Calculated properties

With r2SCAN+rVV10, we obtain for monoclinic C6H11NO in C2/c a bulk over shear modulus of 3.42, a longitudinal sound speed of 3.60 km/s, a transverse sound speed of 1.65 km/s, a mean sound speed of 1.86 km/s, a Debye temperature of 276 K and a minimum lattice thermal conductivity of 0.96 W/(m K).
Calculations on orthorhombic FeIrSc in Imma with r²SCAN yield a mean Bader basin volume (Sc) of 10.7 Å³, a mean Bader basin volume (Fe) of 13.3 Å³ and a mean Bader basin volume (Ir) of 23.0 Å³.
With r2SCAN+U, we obtain for orthorhombic FLi2NiO4P in Pnma a hole mass (along b) of 2.5 m_e, a hole mass (along c) of 4.8 m_e and a hole mass (along a) of 6.1 m_e.
With r²SCAN, we obtain for AuSn3P2 in I4/mmm an interband ε2 (3 eV) of 14 and an interband ε2 (5 eV) of 4.3.